First-principles data

- non-crystalline In-Zn oxide of metal composition In:Zn = 5:1, Zn atom (bonded to 4 O; 3.00 Å from the defect) at an O vacancy holding two H (charge 0; as two H on metals; the missing O was bonded to 3 In; nearest metals In at 2.0 Å, In at 2.1 Å, In at 2.2 Å, In at 3.3 Å and Zn at 3.3 Å): r2SCAN (remark: such values missed their lab check; a learned potential made the glass) quadrupole coupling C_Q of ⁶⁷Zn -12.8 MHz, field-gradient asymmetry η 0.76
- ordered Ga0.875Al0.125As (F-43m, #216), C-on-As substitution, ordered alloy, 16e, local environment 1Al+3Ga, average bond 2.45 Å: r2SCAN with HSE06 band edges + a hydrogenic model with r2SCAN's band mass (remark: spin-orbit coupling matters here, and is left out; this method missed its lab check) transition level above valence band (0/-1) 0.04 eV, transition level below conduction band (0/-1) 1.45 eV
- β-Si3N4(10-10) covered with NH2 (4.5 nm⁻²) and NH (4.5 nm⁻²), gain peak (mostly the C-H stretch of CH3 bonded to N) in the infrared difference spectrum (after less before, reacting groups only, field normal to the surface, 20 cm-1 line width) of the step N-H* + Hf(NMe2)4 → N-Hf(NMe2)3* + HNMe2, in-plane cell area of 1.3 nm²: r2SCAN+rVV10 (remark: such values missed their lab check in r2SCAN+rVV10; the product may have lower forms) harmonic wavenumber 3066 cm-1
- ZrSiO4 (I41/amd), Ga on Si's site: r2SCAN with HSE06 band edges + a polaron self-interaction correction (remark: this method missed its lab check on levels) zero phonon line (electron capture at charge 0) 5.39 eV, relaxation energy (electron capture at charge 0) 1.17 eV, mean phonon energy (electron capture at charge 0) 57 meV, lower bound on the Huang Rhys factor (electron capture at charge 0) 20.5, classical barrier to nonradiative capture (electron capture at charge 0) 3.81 eV, emission width at 300 K (electron capture at charge 0) 0.68 eV